Simulation summary

We ran ωB97M-V/SMD//B3LYP-D4 with no outer waters on [GeF4(OH)2]2− in water (S = 0 state in an octahedral environment) and found that its intrinsic atomic orbital (IAO) charge of the Ge atom is 1.80 e, its average net charge per F ligand from IAO population analysis is -0.66 e, its mean q_IAO per OH ligand is -0.57 e and its charge of the most positive hydrogen atom in the intrinsic atomic orbital basis is 0.383 e. We ran binary-encounter-Bethe (BEB) theory on Hartree-Fock orbitals with an ωB97M-V threshold on gaseous nPrOH (name: 1-propanol) (remark: not checked against measurements) and found that its electron energy at the ionization cross section maximum is 81 eV. We ran LDA on Er-substituted polar orthorhombic HfO2 with Er on 12.5% of cation sites and 3.12% of the O sites vacant to compensate it (zero external stress, single Hf28Er4O62 SQS cell, concerted ferroelectric switching via tetragonal geometry) (remark: the same calculation in r2SCAN+rVV10 missed its lab check; real films switch at far lower fields) and found that its forward intrinsic coercive field (maximum-slope estimate from the switching path) is 7.9 MV/cm and its ideal coercive field from the steepest point of the switching energy profile, backward is 5.6 MV/cm. When the reaction CH3C(CH3)OH* → CH3C(CH3)O* + H* on Ir(111) is calculated with harmonic transition-state theory on optB88-vdW//rev-vdW-DF2 (remark: the same calculation in rev-vdW-DF2 missed its lab check on barriers), the log10 of the forward rate constant in s⁻¹ at 200 °C is 6.9, the log10 of the forward rate constant in s⁻¹ at 300 °C is 8.0, the log10 of the forward rate constant in s⁻¹ at 400 °C is 8.7 and the 300 °C reverse rate constant per site at unit coverages, log10(k/s⁻¹) is 6.5. When Mg3Ir (space group P63cm, hexagonal) (r2SCAN-relaxed structure) is calculated with r²SCAN + SOC + Boltzmann transport with a constant mean free path (remark: not checked against measurements), the three-axis average of the transverse orbital MR at a field-mean free path product of 100 T nm is 8.4 %, the three-axis average of the transverse orbital MR at a field-mean free path product of 1000 T nm is 100 %, the longitudinal orbital MR (three-axis average, field × mean free path = 100 T nm) is 3.1 % and the longitudinal orbital MR (three-axis average, field × mean free path = 1000 T nm) is 31 %. When SiH2I adsorbate on the silicon-terminated (112) face of tetragonal-phase MoSi2 is calculated with r²SCAN+rVV10//rev-vdW-DF2 (remark: the same calculation in rev-vdW-DF2 missed its lab check), the formation energy (gas-phase references: SiH4, HI, H2) is -1.82 eV. We ran HSE06 on a missing In atom adjacent to a Ga-on-Zn antisite defect in InGaZnO4 (space group P2/m, monoclinic) (Ga and Zn ordered in rows, charge -1, spin 1/2, on the In site with 6 O at a mean 2.19 Å, about Cs symmetry, nucleus: Ga with 5 O at 1.85 to 2.17 Å, 4.63 Å from the atom with the most spin, mean of 2 alike) (remark: the isotropic part lacks core polarization) and found that its smallest-magnitude principal value of the ⁶⁹Ga hyperfine tensor is -2.30 MHz, its ⁶⁹Ga A-tensor eigenvalue of intermediate magnitude is -3.01 MHz and its ⁶⁹Ga principal hyperfine coupling constant (largest in magnitude) is -3.10 MHz. We ran PBEsol on the Σ41 (540)[001] symmetric tilt grain boundary in diamond-cubic Si (remark: not checked against measurements; may depend on the cell's size) and found that its GB energy is 0.542 J m-2. We ran HSE06 + Boltzmann transport with a constant relaxation time on ScNi (space group Pm-3m) (r2SCAN structure) (remark: the same calculation in r2SCAN missed its lab check on Hall coefficients for a constant mean free path) and found that its ordinary low-field Hall coefficient R_H at 295 K (negative for electrons) is -0.329 ×10⁻¹⁰ m³/C. When wurtzite GaN with B on 8.33% of the cation sites ((0001) film at +2% biaxial strain, one quasi-random Ga44B4N48 cell) is calculated with r²SCAN+rVV10, the crystal density is 5.898 g/cc, the effective polar phonon frequency perpendicular to the c axis is 533 cm-1 and the effective polar-mode frequency along the c-axis is 526 cm-1. When the W vacancy on Si-terminated W5Si3-type W5Si3(110) (top atoms shifted to the lowest form found in the cut's own cell) is calculated with RPBE (remark: the same calculation in r2SCAN missed its lab check on pure metals' adatoms), the diffusion barrier E_m along [001] is 2.04 eV and the E_a of diffusion ∥ [001], formation energy included, stoichiometric crystal at 300 °C is 3.53 eV. We ran r²SCAN+rVV10 on the reaction O-H* + AlCl3 → O-AlCl2* + HCl (first ligand exchange) on hydroxylated hexagonal La2O3(0001) at a coverage of 10.0 OH per nm² (in-plane supercell area 1.20 nm²) and found that its zero-point correction to E_ads before reaction is 0.07 eV and its ZPE correction to the reaction energy, separated reactants → separated products is -0.08 eV.